Computed values

## bare RuAl(110), surface Ru atom (bonded to 6 Al and 4 Ru, and to F of the adsorbate; level with the adsorbate-free surface's top heavy atom; one of 2 alike) beside reacted MoF6 (split into F5Mo (on Al and Ru) and F (on Al and Ru)), coverage 1.00 per nm²
r2SCAN+rVV10 results
remark: other products may be lower
minimum bond distance r_min(Ru–Al): 2.49 Å
longest Ru–Al bond length: 2.80 Å
minimum bond distance r_min(Ru–Ru): 2.79 Å
longest Ru–Ru bond: 3.09 Å
d(Ru–F_ads): 2.41 Å